Co at the Σ5 (310)[001] symmetric tilt grain boundary in bcc Nb, most stable interstitial site, one solute atom per 0.86 nm² by r2SCAN meta-GGA (remark: this method missed its lab check; the two sides sheared, so it depends on the coverage) → E_seg vs. substitutional solute in bulk Nb (E_seg < 0: segregation favored) -0.89 eV